Task: estimate the r²SCAN result for BAs (F-43m) (in tension along [210], other stresses relaxed).
Answer: transverse strain along [001] at 1% tensile strain -0.2 %, transverse strain along [001] at 2.5% tensile strain -0.5 %, transverse strain along [001] at 5% tensile strain -1.0 %, transverse strain along [001] at 7.5% tensile strain -1.5 %, transverse strain along [001] at 10% tensile strain -2.0 % and transverse strain along [001] at 12.5% tensile strain -2.5 %

Task: estimate the r²SCAN result for Ru1 Si1 (Pm-3m) ([100] tensile test at a constant confining pressure of 8 GPa, other stresses relaxed, stress and strain measured from the hydrostatically compressed state).
Answer: lateral strain ε<sub>lat</sub> normal to the plane containing the load axis and [010] at 1% longitudinal tensile strain -0.2 %, lateral strain ε<sub>lat</sub> normal to the plane containing the load axis and [010] at 2.5% longitudinal tensile strain -0.5 %, lateral strain ε<sub>lat</sub> normal to the plane containing the load axis and [010] at 5% longitudinal tensile strain -1.0 %, lateral strain ε<sub>lat</sub> normal to the plane containing the load axis and [010] at 7.5% longitudinal tensile strain -1.7 % and lateral strain ε<sub>lat</sub> normal to the plane containing the load axis and [010] at 8.8% longitudinal tensile strain -2.1 %

Task: estimate the r²SCAN result for an ordered alloy with Sn on 1 of 16 Ru sites in Ru (P63/mmc) (neutral Ru15Sn cell of symmetry P-6m2, in tension along [0001], other stresses relaxed) (remark: run without spin, though a magnetic state lies lower at the highest stress).
Answer: transverse strain along [2-1-10] at 1% tensile strain -0.2 %, transverse strain along [2-1-10] at 2.5% tensile strain -0.6 %, transverse strain along [2-1-10] at 5% tensile strain -1.1 %, transverse strain along [2-1-10] at 7.5% tensile strain -1.5 %, transverse strain along [2-1-10] at 8.8% tensile strain -1.7 % and transverse strain along [2-1-10] at 10% tensile strain -2.0 %

Task: estimate the r²SCAN result for an ordered alloy with Sc substituting for 1 of 16 Cu atoms in Cu (Fm-3m) (charge-neutral Cu<sub>15</sub>Sc supercell (Im-3m) under uniaxial tensile stress along [110]).
Answer: transverse strain along [001] at 7.5% tensile strain -7.7 % and transverse strain along [001] at 10% tensile strain -11.8 %

Task: estimate the r2SCAN+rVV10 result for S2 Sn1 (P-3m1) (1T, tension along [0001], other stresses relaxed).
Answer: lateral strain ε<sub>lat</sub> normal to the plane containing the load axis and [2-1-10] at 10% longitudinal tensile strain -0.3 %, lateral strain ε<sub>lat</sub> normal to the plane containing the load axis and [2-1-10] at 11.2% longitudinal tensile strain -0.3 %, lateral strain ε<sub>lat</sub> normal to the plane containing the load axis and [2-1-10] at 12.5% longitudinal tensile strain -0.3 %, lateral strain ε<sub>lat</sub> normal to the plane containing the load axis and [2-1-10] at 15% longitudinal tensile strain -0.3 % and lateral strain ε<sub>lat</sub> normal to the plane containing the load axis and [2-1-10] at 17.5% longitudinal tensile strain -0.3 %

Task: estimate the r²SCAN result for Al1 Co1 (Pm-3m) (stretched along [111] with all other stress components relaxed to a constant 2 GPa hydrostatic tension, stress and strain in excess of their hydrostatic values) (remark: run without spin, though a magnetic state lies lower at the highest stress).
Answer: lateral strain ε<sub>lat</sub> normal to the plane containing the load axis and [1-10] at 15% longitudinal tensile strain -2.6 %, lateral strain ε<sub>lat</sub> normal to the plane containing the load axis and [1-10] at 17.5% longitudinal tensile strain -3.0 %, lateral strain ε<sub>lat</sub> normal to the plane containing the load axis and [1-10] at 20% longitudinal tensile strain -3.4 %, lateral strain ε<sub>lat</sub> normal to the plane containing the load axis and [1-10] at 22.5% longitudinal tensile strain -3.9 %, lateral strain ε<sub>lat</sub> normal to the plane containing the load axis and [1-10] at 25% longitudinal tensile strain -4.3 % and lateral strain ε<sub>lat</sub> normal to the plane containing the load axis and [1-10] at 27.5% longitudinal tensile strain -4.7 %

Task: estimate the r²SCAN result for N1 Nb1 (Fm-3m) ([111] tensile test at a constant confining pressure of 4 GPa, other stresses relaxed, stress and strain measured from the hydrostatically compressed state) (remark: in r2SCAN the structure is unstable, or nearly so, even before it's strained).
Answer: lateral strain ε<sub>lat</sub> normal to the plane containing the load axis and [1-10] at 1% longitudinal tensile strain -0.4 %, lateral strain ε<sub>lat</sub> normal to the plane containing the load axis and [1-10] at 2.5% longitudinal tensile strain -1.0 %, lateral strain ε<sub>lat</sub> normal to the plane containing the load axis and [1-10] at 5% longitudinal tensile strain -1.9 %, lateral strain ε<sub>lat</sub> normal to the plane containing the load axis and [1-10] at 7.5% longitudinal tensile strain -2.8 %, lateral strain ε<sub>lat</sub> normal to the plane containing the load axis and [1-10] at 10% longitudinal tensile strain -3.7 % and lateral strain ε<sub>lat</sub> normal to the plane containing the load axis and [1-10] at 12.5% longitudinal tensile strain -4.7 %

Q: What does r²SCAN give for an ordered alloy with Mg substituting for 1 of 8 Ga atoms in Ga1 N1 (P6<sub>3</sub>mc) (WZ structure, P3m1 Ga<sub>7</sub>MgN<sub>8</sub> cell, charge state q = 0, tension ∥ [0001], other σ<sub>ij</sub> = 0) (remark: run without spin, though a magnetic state lies lower at the highest stress)?
A: The lateral strain ε<sub>lat</sub> normal to the plane containing the load axis and [2-1-10] at 13.6% longitudinal tensile strain is -1.7 % and the lateral strain ε<sub>lat</sub> normal to the plane containing the load axis and [2-1-10] at 15% longitudinal tensile strain is -1.7 %.

Task: estimate the r²SCAN result for SiC (F-43m) (in compression along [110], other stresses relaxed).
Answer: ε<sub>trans</sub> along [001] at ε<sub>axial</sub> = −12% 3.8 %

Task: estimate the r²SCAN result for Ir1 O2 (P4<sub>2</sub>/mnm) (rutile structure, uniaxial tensile stress along [001]) (remark: run without spin, though a magnetic state lies lower at the highest stress).
Answer: lateral strain ε<sub>lat</sub> normal to the plane containing the load axis and [100] at 1% longitudinal tensile strain -0.3 %, lateral strain ε<sub>lat</sub> normal to the plane containing the load axis and [100] at 2.5% longitudinal tensile strain -0.8 %, lateral strain ε<sub>lat</sub> normal to the plane containing the load axis and [100] at 5% longitudinal tensile strain -1.4 %, lateral strain ε<sub>lat</sub> normal to the plane containing the load axis and [100] at 7.5% longitudinal tensile strain -2.0 %, lateral strain ε<sub>lat</sub> normal to the plane containing the load axis and [100] at 10% longitudinal tensile strain -2.4 % and lateral strain ε<sub>lat</sub> normal to the plane containing the load axis and [100] at 12.5% longitudinal tensile strain -2.8 %

Q: What does r²SCAN give for an ordered alloy with Te substituting for 1 of 16 W atoms in W (Im-3m) (uncharged W<sub>15</sub>Te ordered cell, symmetry Pm-3m, pulled along [100] under uniaxial stress)?
A: The transverse strain along [010] at 15% tensile strain is -4.8 %, the transverse strain along [010] at 16.2% tensile strain is -5.2 % and the transverse strain along [010] at 17.5% tensile strain is -5.7 %.

Task: estimate the r²SCAN result for C1 W1 (P-6m2) (WC structure, uniaxial tensile stress along [2-1-10] superimposed on a constant 8 GPa hydrostatic pressure, stress and strain measured from the pressurized state).
Answer: transverse strain along [0001] at 15% tensile strain -1.8 %, transverse strain along [0001] at 17.5% tensile strain -2.1 %, transverse strain along [0001] at 20% tensile strain -2.3 %, transverse strain along [0001] at 22.5% tensile strain -2.6 %, transverse strain along [0001] at 25% tensile strain -2.8 % and transverse strain along [0001] at 27.5% tensile strain -3.1 %

Q: What does r²SCAN give for Ca1 O1 (Fm-3m) (under [110] uniaxial tensile stress) (remark: past the first instability in r2SCAN)?
A: The lateral strain ε<sub>lat</sub> normal to the plane containing the load axis and [001] at 17.5% longitudinal tensile strain is -1.4 %, the lateral strain ε<sub>lat</sub> normal to the plane containing the load axis and [001] at 20% longitudinal tensile strain is -1.2 %, the lateral strain ε<sub>lat</sub> normal to the plane containing the load axis and [001] at 22.5% longitudinal tensile strain is -1.0 %, the lateral strain ε<sub>lat</sub> normal to the plane containing the load axis and [001] at 25% longitudinal tensile strain is -0.7 %, the lateral strain ε<sub>lat</sub> normal to the plane containing the load axis and [001] at 27.5% longitudinal tensile strain is -0.3 % and the lateral strain ε<sub>lat</sub> normal to the plane containing the load axis and [001] at 30% longitudinal tensile strain is 0.1 %.

Task: estimate the r²SCAN result for N1 Sc1 (Fm-3m) (under [100] uniaxial tensile stress).
Answer: transverse strain along [010] at 1% tensile strain -0.2 % and transverse strain along [010] at 2.5% tensile strain -0.5 %

Q: What does r²SCAN give for Hf1 N1 (Fm-3m) (under [110] uniaxial tensile stress)?
A: The lateral strain ε<sub>lat</sub> normal to the plane containing the load axis and [001] at 15% longitudinal tensile strain is -4.5 % and the lateral strain ε<sub>lat</sub> normal to the plane containing the load axis and [001] at 17.5% longitudinal tensile strain is -4.8 %.

Q: What does r²SCAN give for C1 Nb1 (Fm-3m) (under [111] uniaxial tensile stress)?
A: The transverse strain along [1-10] at 1% tensile strain is -0.3 %, the transverse strain along [1-10] at 2.5% tensile strain is -0.6 %, the transverse strain along [1-10] at 5% tensile strain is -1.1 %, the transverse strain along [1-10] at 7.5% tensile strain is -1.7 % and the transverse strain along [1-10] at 10% tensile strain is -2.1 %.

Task: estimate the r²SCAN result for Si2 Ta1 (P6<sub>2</sub>22) (C40 phase, under uniaxial tensile stress along [0001]) (remark: past the first instability in r2SCAN).
Answer: lateral strain ε<sub>lat</sub> normal to the plane containing the load axis and [2-1-10] at 17.5% longitudinal tensile strain -2.6 %, lateral strain ε<sub>lat</sub> normal to the plane containing the load axis and [2-1-10] at 20% longitudinal tensile strain -2.9 %, lateral strain ε<sub>lat</sub> normal to the plane containing the load axis and [2-1-10] at 22.5% longitudinal tensile strain -3.3 % and lateral strain ε<sub>lat</sub> normal to the plane containing the load axis and [2-1-10] at 25% longitudinal tensile strain -3.5 %

Q: What does r²SCAN give for PdSi (Pnma) (MnP-type structure, axes b < a < c, in tension along [001], other stresses relaxed)?
A: The lateral strain ε<sub>lat</sub> normal to the plane containing the load axis and [100] at 1% longitudinal tensile strain is -0.8 %, the lateral strain ε<sub>lat</sub> normal to the plane containing the load axis and [100] at 2.5% longitudinal tensile strain is -2.0 %, the lateral strain ε<sub>lat</sub> normal to the plane containing the load axis and [100] at 5% longitudinal tensile strain is -4.5 %, the lateral strain ε<sub>lat</sub> normal to the plane containing the load axis and [100] at 7.5% longitudinal tensile strain is -6.1 %, the lateral strain ε<sub>lat</sub> normal to the plane containing the load axis and [100] at 10% longitudinal tensile strain is -7.6 % and the lateral strain ε<sub>lat</sub> normal to the plane containing the load axis and [100] at 12.5% longitudinal tensile strain is -9.1 %.

Q: What does r²SCAN give for Si (P6<sub>3</sub>/mmc) (hexagonal-diamond structure, in tension along [10-10], other stresses relaxed)?
A: The transverse strain along [-12-10] at 15% tensile strain is -2.7 %, the transverse strain along [-12-10] at 17.5% tensile strain is -3.1 %, the transverse strain along [-12-10] at 20% tensile strain is -3.9 %, the transverse strain along [-12-10] at 22.5% tensile strain is -4.9 %, the transverse strain along [-12-10] at 25% tensile strain is -5.9 % and the transverse strain along [-12-10] at 27.5% tensile strain is -6.9 %.

Task: estimate the r²SCAN result for Te1 Zn1 (F-43m) (under [111] uniaxial tensile stress).
Answer: transverse strain along [1-10] at 13.5% tensile strain -1.7 %, transverse strain along [1-10] at 15% tensile strain -1.7 % and transverse strain along [1-10] at 17.5% tensile strain -1.3 %

Q: What does r²SCAN give for Nb1 P1 (I4<sub>1</sub>md) (NbAs-type phase, stretched in the [001] direction under uniaxial stress conditions)?
A: The transverse strain along [100] at 15% tensile strain is -3.4 %, the transverse strain along [100] at 17.5% tensile strain is -3.9 %, the transverse strain along [100] at 20% tensile strain is -4.3 %, the transverse strain along [100] at 22.5% tensile strain is -4.7 %, the transverse strain along [100] at 25% tensile strain is -5.1 % and the transverse strain along [100] at 27.5% tensile strain is -5.5 %.

Q: What does r²SCAN give for Mo1 Si2 (P6<sub>2</sub>22) (C40 phase, under uniaxial tensile stress along [10-10]) (remark: treated as a metal, though r2SCAN gives it a small gap)?
A: The transverse strain along [-12-10] at 1% tensile strain is -0.1 %, the transverse strain along [-12-10] at 2.5% tensile strain is -0.2 %, the transverse strain along [-12-10] at 5% tensile strain is -0.5 %, the transverse strain along [-12-10] at 7.5% tensile strain is -0.8 %, the transverse strain along [-12-10] at 10% tensile strain is -1.1 % and the transverse strain along [-12-10] at 12.5% tensile strain is -1.5 %.

Q: What does r²SCAN give for Hf (P6<sub>3</sub>/mmc) (under [2-1-10] uniaxial tensile stress)?
A: The lateral strain ε<sub>lat</sub> normal to the plane containing the load axis and [0001] at 1% longitudinal tensile strain is -0.3 %, the lateral strain ε<sub>lat</sub> normal to the plane containing the load axis and [0001] at 2.5% longitudinal tensile strain is -0.8 %, the lateral strain ε<sub>lat</sub> normal to the plane containing the load axis and [0001] at 5% longitudinal tensile strain is -1.6 %, the lateral strain ε<sub>lat</sub> normal to the plane containing the load axis and [0001] at 6.2% longitudinal tensile strain is -2.2 %, the lateral strain ε<sub>lat</sub> normal to the plane containing the load axis and [0001] at 6.9% longitudinal tensile strain is -2.5 % and the lateral strain ε<sub>lat</sub> normal to the plane containing the load axis and [0001] at 7.5% longitudinal tensile strain is -2.7 %.

Q: What does r²SCAN give for Al1 C1 V2 (P6<sub>3</sub>/mmc) (MAX phase, [2-1-10] uniaxial tension, transverse stresses relaxed) (remark: run without spin, though a magnetic state lies lower at the highest stress; past the first instability in r2SCAN)?
A: The transverse strain along [0001] at 20% tensile strain is -5.7 %, the transverse strain along [0001] at 22.5% tensile strain is -6.2 %, the transverse strain along [0001] at 25% tensile strain is -6.8 % and the transverse strain along [0001] at 27.5% tensile strain is -8.1 %.